First-principles data

Compound & Symmetry & Case & Method & Remark & Volume [Å³ per atom] \\
\hline
Li2CdSnTe4 & I-42m & - & HISS & - & 32.5 \\
O3-nickel(IV) oxide & - & - & r2SCAN+D3(BJ) & - & 9.8 \\
AuCuGa2O4 & P-6m2 & - & r2SCAN & - & 11.5 \\
gamma-TiAl & P4/mmm & - & OFR2 & - & 15.9 \\
Al4CN2O & No. 121 & - & PBEsol & - & 10.9 \\
WRuIr2 & No. 63 & - & HSE06 & - & 14.1 \\
LuMn2O6 & No. 162 & - & HSE06 & - & 10.9 \\
Ti3S2Te4 & No. 156 & - & LDA & - & 22.5 \\
Hf2MoAg & No. 123 & - & r2SCAN+SOC & - & 18.9 \\
Nb2Pt3 & No. 71 & - & r2SCAN & - & 16.1 \\
La2CuAl & No. 25 & - & mBEEF & - & 24.6 \\
Ta4Cr3 & P6/mmm & - & SevenNet-l3i5 (machine-learned potential) & - & 15.7 \\
MgAl2Se4 & No. 166 & - & r2SCAN+D3(BJ) & - & 23.7 \\
PbZnS2 & R-3m & - & PET-OMat-S (machine-learned potential) & - & 21.4 \\
Zn2Hg2SSeTe2 & No. 35 & - & r2SCAN & - & 27.9 \\
GeSi3 & Cmme & - & HISS & - & 21.6 \\
K4ZnSb2 & R-3m & - & PET-MAD-S 1.6 (machine-learned potential) & - & 42.6 \\
TiZnBi & No. 139 & - & HSE06 & - & 20.4 \\
K2InBiCl6 & R3 & - & SevenNet-l3i5 (machine-learned potential) & - & 35.6 \\
KYPo2 & P63/mmc & - & PBEsol & - & 36.9 \\
CdIn2SiN4 & I-42m & at 5 GPa & HSE06 & - & 13.1 \\
Ag2ZnCl4 & I-42m & - & LDA & doubtful: it relaxed to a cell whose proportions differ from the given one's by over 8% & 23.5 \\
B3N2P & No. 119 & at 9 GPa & GFN1-xTB (tight binding) & - & 7.6 \\
Mg3Sc2Ru & No. 123 & - & LAK & - & 21.2 \\